Calculated properties

fluorite-type PtAl₂ (Fm3̄m), +2.25% shear strain between [001] and [110] / MEAM (force field) / lowest optical phonon frequency at Γ (imaginary shown as negative): 325.2 cm-1
hexagonal WAs₂ (P6₄22) / HISS / lowest optical phonon frequency at Γ (imaginary shown as negative): -113.7 cm-1
rhombohedral TlPF₆ (R3̄m) / rVV10 / lowest optical phonon frequency at Γ (imaginary shown as negative): -42.46 cm-1
tetragonal Ti₆Nb₄CoPd (I4/mmm) / DFT (PBEsol) / lowest optical phonon frequency at Γ (imaginary shown as negative): 76.07 cm-1
tetragonal Sc₂CoIn (P4/mmm), -1.5% biaxial strain in the (100) plane / PET-OMat-S (machine-learned potential) / lowest optical phonon frequency at Γ (imaginary shown as negative): 108.8 cm-1
monoclinic K₄AuHCl₂ (P2/m) / r2SCAN meta-GGA / lowest optical phonon frequency at Γ (imaginary shown as negative): 40.13 cm-1
rhombohedral La₃N₂ (R3̄m) / rVV10 / lowest optical phonon frequency at Γ (imaginary shown as negative): 58.59 cm-1
orthorhombic V₂CuGa (Pmmm) / HSE06 hybrid DFT / lowest optical phonon frequency at Γ (imaginary shown as negative): 140.8 cm-1
orthorhombic Fe₃PtB₂ (Fmm2), on the lattice of Fe3NiB2 / SevenNet-l3i5 (machine-learned potential) / lowest optical phonon frequency at Γ (imaginary shown as negative): -251.1 cm-1
NaInZrSe3 (P21/m) / r2SCAN meta-GGA / lowest optical phonon frequency at Γ (imaginary shown as negative): 47.53 cm-1
tetragonal YTi₂InC (P4/mmm) / PET-OMat-S (machine-learned potential) / lowest optical phonon frequency at Γ (imaginary shown as negative): 81.71 cm-1
tetragonal TaCuGeSi (P4/nmm) / HSEsol / lowest optical phonon frequency at Γ (imaginary shown as negative): 90.86 cm-1
orthorhombic InGa₃AsBi₃ (Amm2), +1% biaxial strain in the (001) plane, other dimensions held / MACE-MPA-0+D3(BJ) (machine-learned potential) / lowest optical phonon frequency at Γ (imaginary shown as negative): 32.70 cm-1
YScCS (R3m) / DFT (PBEsol) / lowest optical phonon frequency at Γ (imaginary shown as negative): 171.1 cm-1
Ba2Sr2InGa3Al4 (I4mm), +4.5% shear strain between [110] and [001] / MACE-MPA-0 (machine-learned potential) / lowest optical phonon frequency at Γ (imaginary shown as negative): 56.51 cm-1
triclinic ordered LiIn₀.₅Al₀.₅Se₀.₅S₁.₅ (P1), -0.8% biaxial strain in the (001) plane / PET-MAD-S 1.6 (machine-learned potential) / lowest optical phonon frequency at Γ (imaginary shown as negative): 91.79 cm-1
trigonal OsPt₂ (P3̄m1) / r2SCAN meta-GGA / lowest optical phonon frequency at Γ (imaginary shown as negative): 78.11 cm-1 / phonon-limited in-plane resistivity ρ_ab at room temperature: 12.11 micro-ohm cm / e-ph resistivity at room temperature (I ∥ c): 16.00 micro-ohm cm / dimensionless electron–phonon coupling λ_el-ph: 0.702 / mean free path l_e of conduction electrons at room temperature: 4.849 nm
monoclinic Na₂Pb₂S₃ (C2/m) / LC-ωPBE / lowest optical phonon frequency at Γ (imaginary shown as negative): -40.68 cm-1
TiNb2Mo3 (Cmmm) / DFT (PBEsol) / lowest optical phonon frequency at Γ (imaginary shown as negative): 64.29 cm-1 / dimensionless electron–phonon coupling λ_el-ph: 0.585 / mean free path l_e of conduction electrons at room temperature: 6.807 nm
triclinic NBrCl (P1̄), +2.4% biaxial strain in the (100) plane / r2SCAN+D3(BJ) / lowest optical phonon frequency at Γ (imaginary shown as negative): 25.27 cm-1
Ba2SrO3 (Immm) / DFT (PBEsol) / lowest optical phonon frequency at Γ (imaginary shown as negative): 72.22 cm-1 / average electronic part of the relative permittivity: 4.185 / static refractive index n(0) averaged over directions: 2.046
monoclinic BaTeF₆ (C2/m), on the lattice of SrTeF6 / SevenNet-l3i5 (machine-learned potential) / lowest optical phonon frequency at Γ (imaginary shown as negative): -38.87 cm-1
orthorhombic Mo₃Mn (Cmmm) / HSE06 hybrid DFT (remark: doubtful) / lowest optical phonon frequency at Γ (imaginary shown as negative): 83.30 cm-1
rhombohedral Ti₂W₃ (R3̄m), +1% biaxial strain in the (0001) plane / r2SCAN meta-GGA / lowest optical phonon frequency at Γ (imaginary shown as negative): 146.3 cm-1